crystal & space group & theory & formation energy per atom [eV per atom] \\
\hline
InSbS3 & Pmn21 & r2SCAN+rVV10 & -0.52 \\
TiNi$_4$Au & F$\bar{4}$3m, no. 216 & r2SCAN-L & -0.29 \\
Sc$_3$Co$_6$CdIn$_2$ & C2/m, no. 12 & r2SCAN+rVV10 & -0.05 \\
W5Fe & P4/mmm & r²SCAN & 0.11 \\
InSbTeSSe & Pm, no. 6 & rVV10 & -0.18 \\
MnNiPtAl & F-43m & HSE & -0.79 \\
PbCd$_4$SeTe$_4$ & I4/mmm, no. 139 & rev-vdW-DF2 & -0.42 \\
PtAlPb & F$\bar{4}$3m, no. 216 & TPSS & -0.29 \\